Computed values

GaN, As–B complex (As_N–B_Ga), charge +1, spin 1/2, about Cs symmetry, nucleus: Ga with 4 N at 1.95 to 2.10 Å, 3.12 Å from the atom with the most spin
functional: r²SCAN on HSE06 geometries
remark: the isotropic part lacks core polarization; in a test radical the isotropic part was over 25% off the all-electron value
isotropic hyperfine parameter a(⁶⁹Ga): -18.8 MHz
Ga-69 dipolar hyperfine constant A_dip (A∥ = A_iso + 2A_dip): 1.53 MHz